DFT (PBEsol) predicts that the (100) Ni7In3 surface [C2/m, #12] (13.0 Å thin film) has an electronic DOS in a window of about ±0.2 eV centered on the Fermi energy of 1.087 states/eV per atom.

SCAN+rVV10 predicts that the (11-20) Ta3Se4 surface [P63/m, #176] (10.0 Å thin film) has an electronic DOS in a window of about ±0.2 eV centered on the Fermi energy of 0.462 states/eV per atom.

mTASK predicts that the (11-20) surface of V4W [R-3m] (8.5 Å film) has an electronic DOS in a window of about ±0.2 eV centered on the Fermi energy of 1.143 states/eV per atom.

optB88-vdW predicts that the (111) Y6In2C surface [Fm-3m, #225] (16.8 Å thin film) has an electronic DOS in a window of about ±0.2 eV centered on the Fermi energy of 0.746 states/eV per atom.

DFT (PBEsol) gives the (110) Sc3VRu4 surface [P4/mmm, #123] (6.6 Å thin film) an electronic DOS in a window of about ±0.2 eV centered on the Fermi energy of 0.995 states/eV per atom.

DFT (PBEsol) gives the (100) ordered In0.5Al0.5S surface [I4/mcm, #140] (7.8 Å thin film) an electronic DOS in a window of about ±0.2 eV centered on the Fermi energy of 0.092 states/eV per atom.

r2SCAN meta-GGA gives In6GaSn2 [C2/m, #12] (remark: doubtful) an electronic DOS in a window of about ±0.2 eV centered on the Fermi energy of 0.399 states/eV per atom.

r2SCAN meta-GGA gives a nanosheet of MnSeF [P3m1, #156] (1 monolayer) an electronic DOS in a window of about ±0.2 eV centered on the Fermi energy of 0.311 states/eV per atom, a spin polarisation near the Fermi level of 99.99 % and a largest single-site spin moment (m_max) of 3.995 μ_B.

r2SCAN meta-GGA gives a (100) thin film of Zr2PdH2 (ca. 8 Å thick, outermost hydrogen exchanged for oxygen) an electronic DOS in a window of about ±0.2 eV centered on the Fermi energy of 0.497 states/eV per atom.

r2SCAN+SOC gives the (001) Y2Pt6Al surface [C2/m, #12] (18.0 Å thin film) an electronic DOS in a window of about ±0.2 eV centered on the Fermi energy of 0.439 states/eV per atom.

r2SCAN meta-GGA predicts that the (11-20) Pt2Ni3Sn4 surface [P3m1, #156] (4.2 Å thin film) has an electronic DOS in a window of about ±0.2 eV centered on the Fermi energy of 0.677 states/eV per atom.

vdW-DF-cx predicts that the (010) TiAu2Zn2 surface [Cmcm, #63] (8.6 Å thin film) has an electronic DOS in a window of about ±0.2 eV centered on the Fermi energy of 0.678 states/eV per atom.